Simulation summary

Calculations on Zr-site Nb in Zr2GaSb3 (P-4m2) (substituted fraction x = 1/8) with r²SCAN yield a substitutional energy of 1.06 eV.